DFT results

At the an independent-particle absorption spectrum (r²SCAN, shifted to HSE06's gap) level, Cs$_{3}$Hg$_{6}$Sn$_{4}$F$_{23}$ (C2/m) shows a birefringence at 589 nm of 0.530, a refractive index at 589 nm of 1.84 and a calculated height of the onset of absorption above the band gap of 0.17 eV.

According to an independent-particle absorption spectrum (r²SCAN+rVV10, shifted to HSE06's gap), SiClF$_{2}$ (P$\bar{1}$) has a birefringence at 589 nm of 0.206, a refractive index at 589 nm of 1.70 and a calculated height of the onset of absorption above the band gap of 0.02 eV.

At the an independent-particle absorption spectrum (r²SCAN+rVV10, shifted to HSE06's gap) level, BaYAgTe$_{3}$ (Cmcm) shows a birefringence at 589 nm of 0.018, a refractive index at 589 nm of 3.18 and a calculated height of the onset of absorption above the band gap of 0.42 eV.

According to an independent-particle absorption spectrum (r²SCAN+rVV10, shifted to HSE06's gap), MgSnSeBr$_{2}$ (Cmcm) has a birefringence at 589 nm of 0.108, a refractive index at 589 nm of 2.45 and a calculated height of the onset of absorption above the band gap of 0.08 eV.

According to r²SCAN+rVV10, CsAuSe (Cmcm) (gap: own, wavelength: 589, thickness: 500) has a birefringence at 589 nm of 0.560.

At the an independent-particle absorption spectrum (r²SCAN+rVV10, shifted to HSE06's gap) level, CsBrF (I4/mmm) shows a birefringence at 589 nm of 0.661 and a calculated height of the onset of absorption above the band gap of 0.36 eV.

At the an independent-particle absorption spectrum (r²SCAN+rVV10, shifted to HSE06's gap) level, Ba$_{2}$TaN$_{3}$ (C2/c) shows a birefringence at 589 nm of 0.068, a refractive index at 589 nm of 2.51 and a calculated height of the onset of absorption above the band gap of 0.07 eV.

At the an independent-particle absorption spectrum (r²SCAN+rVV10, shifted to HSE06's gap) level, Rb$_{4}$Hg$_{3}$Sn$_{3}$F$_{18}$ (P$\bar{3}$) shows a birefringence at 589 nm of 0.496, a refractive index at 589 nm of 1.79 and a calculated height of the onset of absorption above the band gap of 0.12 eV.

At the an independent-particle absorption spectrum (r²SCAN, shifted to HSE06's gap) level, CsAgSnF$_{6}$ (P312) shows a birefringence at 589 nm of 0.009, a refractive index at 589 nm of 1.43 and a calculated height of the onset of absorption above the band gap of 1.13 eV.

According to an independent-particle absorption spectrum (r²SCAN, shifted to HSE06's gap), cubic perovskite AgMgF$_{3}$ has a birefringence at 589 nm of 0.000, a refractive index at 589 nm of 1.58 and a calculated height of the onset of absorption above the band gap of 0.95 eV.

According to an independent-particle absorption spectrum (r²SCAN, shifted to HSE06's gap), InSnF$_{3}$ (P2$_{1}$/c) has a birefringence at 589 nm of 0.412, a refractive index at 589 nm of 2.18 and a calculated height of the onset of absorption above the band gap of 0.27 eV.

At the an independent-particle absorption spectrum (r²SCAN+rVV10, shifted to HSE06's gap) level, CdAlSbS (R3m) shows a birefringence at 589 nm of 0.124, a refractive index at 589 nm of 3.02 and a calculated height of the onset of absorption above the band gap of 1.01 eV.